At the r2SCAN+rVV10 level, wurtzite Al0.67Sc0.33N doped with 16.7% B on the cation sites ((0001) thin film under +3% biaxial strain, one quasirandom Al24Sc16B8N48 supercell) shows an effective coordination number of Al of 3.9, a mean bond length of Al of 1.913 Å, an effective coordination number of Sc of 4.3, a mean bond length of Sc of 2.127 Å, an effective coordination number of B of 2.9 and a mean bond length of B of 1.507 Å.
At the r2SCAN+rVV10 level, wurtzite AlN doped with 25% Lu on the cation sites (fully relaxed, single Al36Lu12N48 SQS) shows an effective coordination number of Al of 4.0, a mean bond length of Al of 1.909 Å, an effective coordination number of Lu of 4.0, a mean bond length of Lu of 2.163 Å, an effective coordination number of N of 3.7 and a mean bond length of N of 1.941 Å.
At the r2SCAN+rVV10 level, calcium and silicon co-doped AlN, rocksalt phase, at 16.7% and 16.7% of the cation sites, respectively (fully relaxed, single Al32Ca8Si8N48 SQS) shows an effective coordination number of Al of 5.0, a mean bond length of Al of 2.009 Å, an effective coordination number of Si of 4.1, a mean bond length of Si of 1.792 Å, an effective coordination number of Ca of 5.8 and a mean bond length of Ca of 2.339 Å.
At the r2SCAN+rVV10 level, zinc blende Al0.67Sc0.33N doped with 2.08% La on the cation sites (fully relaxed, single Al31Sc16LaN48 SQS) shows an effective coordination number of Al of 4.0, a mean bond length of Al of 1.914 Å, an effective coordination number of Sc of 4.0, a mean bond length of Sc of 2.075 Å, an effective coordination number of La of 4.0 and a mean bond length of La of 2.305 Å.